We ran DFT-HSE06 on an Au<sub>3</sub>Ge<sub>2</sub>(100) slab in P-1 (9.8 Å film) (remark: doubtful: it includes the strain energy of another functional's geometry) and found that its surface energy is 0.6 J/m².
We ran HISS on a Cd<sub>5</sub>S<sub>2</sub>Se<sub>3</sub>(11-20) slab in R3m (8.5 Å film) and found that its calculated band gap is 2.7 eV.
We ran PET-OMAD-S (machine-learned potential) on a neutral missing iridium atom (v<sub>Ir</sub>) in IrMg<sub>2</sub>Nb in F-43m (64-atom cell, from the pure elements) and found that its formation energy is 4.4 eV.
When an ultrathin sheet of GaIn<sub>7</sub>Se<sub>8</sub> in Cm (1 layer) is calculated with r2SCAN+D3(BJ)-ATM, the hole mass (harmonic mean over directions) is 3.976 m_e.